[PBEsol] NaLi4ReO6 (space group C2): average distance d_avg from Na to the 4 nearest atoms = 2.226 Å, average distance d_avg from Li to the 4 nearest atoms = 2.080 Å